First-principles data

trigonal SrK$_{2}$O$_{2}$ (P$\bar{3}$m1) by B1WC -> theoretical smallest direct gap 1.599 eV
tetragonal Ga$_{4}$GeBi$_{2}$Se (I$\bar{4}$2m) by HSE06 -> theoretical band gap 0.00 eV
orthorhombic TaSi$_{2}$C$_{3}$ (Imm2) by GGA-PBEsol -> elastic Debye temperature 543.8 K
monoclinic WYMgSrO$_{6}$ (Cm) by TM -> volume 12.9 Å³/atom
orthorhombic MoV$_{2}$O$_{8}$ (Cmm2), -2.25% strain along [010], no Poisson relaxation by r²SCAN -> mean distance to the nearest neighbour 1.714 Å, shortest distance from Mo to its first shell of neighbours 1.690 Å, longest distance from Mo to its first shell of neighbours 1.880 Å
cubic AlCu$_{2}$Ru (F$\bar{4}$3m) by GGA-PBEsol -> density of states within about 0.2 eV of the Fermi level 0.381 states/eV per atom, mean Fermi velocity 4.943 10⁵ m/s
trigonal Ce$_{2}$N$_{2}$S (P$\bar{3}$m1) by HSE06 -> volume 17.3 Å³/atom
trigonal Ga$_{2}$Li$_{2}$ScCa (P$\bar{3}$m1) by BEEF-vdW -> volume 21.0 Å³/atom
tetragonal ordered AlAs$_{0.8}$Sb$_{0.2}$ (I$\bar{4}$), uniaxially strained by +1.6% along [001] by r²SCAN (remark: without LO-TO splitting) -> top optical phonon 349 cm-1
omega-Nb (P6/mmm) by PBEsol+DMFT -> largest lasting moment of a d shell in the paramagnet 0.102 μB, largest instantaneous moment of a d shell 1.747 μB, mass enhancement of the quasiparticles 1.115
rhombohedral BaRaSe$_{2}$ (R$\bar{3}$m) by DD-r2SCANH -> theoretical band gap 3.64 eV
tetragonal Pb$_{4}$SSe$_{2}$Te (P4/mmm), (001) biaxial strain, ε = -0.5% by LDA -> lowest optical phonon at the zone centre (negative if imaginary) -36.44 cm⁻¹
hexagonal Cu$_{2}$Ca$_{2}$PAs (P$\bar{6}$m2), uniaxially strained by +1.6% along [1$\bar{1}$00] by r²SCAN -> energy relative to the unstrained cell 2.410 meV/atom, uniaxial stress, positive in tension 2.569 GPa
rhombohedral ordered InSe$_{0.75}$S$_{0.25}$ (R3m) by r²SCAN (remark: doubtful: it includes the strain energy of another functional's geometry) -> energy of formation -0.69 eV/atom
tetragonal ordered Mg$_{0.5}$Zn$_{0.5}$Ag (P4/mmm) by r2SCAN+SOC -> density of states within about 0.2 eV of the Fermi level 0.250 states/eV per atom
La2VNiO6 (R-3) by PET-OMat-S (machine-learned potential) (remark: not the ground state) -> elastic constant C11 243.8 GPa, elastic constant C12 146.1 GPa, elastic constant C13 101.6 GPa, elastic constant C33 234.6 GPa, elastic constant C44 -30.38 GPa